Calculated properties

At the PBE+U level, BaY2FeO5 (space group P4/mbm) shows a magnetic moment of 0.44 Bohr magnetons per atom.

According to HSE06, BiMnTe3 (space group C2/m, No. 12) has a magnetic moment of 0.00 Bohr magnetons per atom.

According to GGA-PBEsol, TiMnCu2Te4 (space group I-42m, No. 121) (under an applied pressure of 4 GPa) has a magnetic moment of 0.62 Bohr magnetons per atom.

According to GGA-PBE, TiVO3 (space group R3c) (+2% biaxial strain in the (10-10) plane, other dimensions held) has a magnetic moment of 0.00 Bohr magnetons per atom.

As measured, unstrained CrBr3 (R-3) has a saturation moment per atom of 0.75 μB (extrapolated to 0 K). According to WC, CrBr3 (space group R-3) (-1% uniaxial strain along [1-100]) has a magnetic moment of 0.75 Bohr magnetons per atom.

At the GGA-PBE level, MnV2CSn (space group P4/mmm, No. 123) shows a magnetic moment of 0.00 Bohr magnetons per atom.

At the r²SCAN level, CuAgCo (space group P3m1, No. 156) (remark: not the ground state) shows a magnetic moment of 0.61 Bohr magnetons per atom.

According to LAK, CoMnLa (space group Imma, No. 74) has a magnetic moment of 1.18 Bohr magnetons per atom.

At the GGA-PBEsol level, cubic perovskite KNiF3 (space group Pm-3m) (+1.5% biaxial strain in the (001) plane, other dimensions held) (remark: not the ground state) shows a magnetic moment of 0.40 Bohr magnetons per atom.

According to LDA, CuMgO2 (space group R-3m, No. 166) has a magnetic moment of 0.25 Bohr magnetons per atom.

At the LDA level, MnSb2Se4 (space group C2/m, No. 12) (ferromagnetic) shows a magnetic moment of 0.71 Bohr magnetons per atom.

At the r²SCAN+D3(BJ) level, NbZrHfVO8 (space group I-4, No. 82) (under an applied pressure of 6 GPa) shows a magnetic moment of 0.17 Bohr magnetons per atom.

In experiments on Ni (Fm-3m), the saturation moment per atom is 0.6 μB (bulk value). According to LDA+SOC, nickel (space group Fm-3m, No. 225) has a magnetic moment of 0.57 Bohr magnetons per atom.

At the GGA-PBE level, MnAl2Te4 (space group I-42m) (+1.8% shear strain between [001] and [100]) shows a magnetic moment of 0.00 Bohr magnetons per atom.

According to GGA-PBE, FeCr3O6 (space group R3, No. 146) has a magnetic moment of 0.20 Bohr magnetons per atom.

At the GGA-PBEsol level, NiCo2Li3O6 (space group C2/m, No. 12) (under biaxial strain of -0.8% in the (001) plane) shows a magnetic moment of 0.08 Bohr magnetons per atom.